MACE-MPA-0 (machine-learned potential) predicts that orthorhombic MnGaIn in Amm2, #38 has an incompressibility of 66 GPa.